{"formula": "wurtzite AlN", "sg": "No. 186", "case": "nearest-neighbor Ti_{Al}–Y_{Al} pair, charge -1, spin 1, about Cs symmetry, nucleus: Al with 4 N at 1.85 to 1.92 Å, 2.87 Å from the atom with the most spin, mean of 2 alike", "xc": "HSE06", "remark": "the isotropic part lacks core polarization", "isotropic hyperfine parameter a for ²⁷Al [MHz]": 5.51, "b(²⁷Al) = (A_∥ − A_iso)/2 [MHz]": 0.43}